{"compound": "fluorinated (-111)-oriented slab of monoclinic ZrO2 with 18.0 × 10¹⁴ fluorine atoms per cm²", "system": "ligand transfer F* + AlCl(CH3)2 → Cl* + AlF(CH3)2, which hands Cl to a top Zr atom (originally bonded to 5 F and 3 O; already with 1 Cl in place of as many F), 1.33 nm^2 surface supercell", "method": "r2SCAN+rVV10", "remark": "this method missed its lab check on barriers; a lower path may exist; the starting surface has a lower form; the surface is metastable, as it has a lower form", "Ea from the adsorbed state [eV]": 0.76, "transition-state energy relative to the separated reactants [eV]": -0.69, "activation energy of the reverse reaction, measured from the adsorbed products [eV]": 0.27}
{"compound": "CuBr (bulk)", "space_group": "F-43m", "system": "etch reaction CuBr(s) + NH3(g) → CuBr(NH3)(g)", "method": "RPBE//r2SCAN+rVV10", "remark": "only r2SCAN+rVV10 has a lab check's verdict", "overall ΔE per removed atom [eV]": -0.25}